Calculated properties

MgZn7O8 (C2/m), -0.5% biaxial strain in the (001) plane; rigid-ion Morse (force field); energy relative to the unstrained cell: 0.527 meV/atom; mean in-plane stress, positive in tension: -1.891 GPa
InGaSeTe (P-6m2, No. 187), under an applied pressure of 4 GPa; PBE+D3(BJ); change in volume: -9.692 %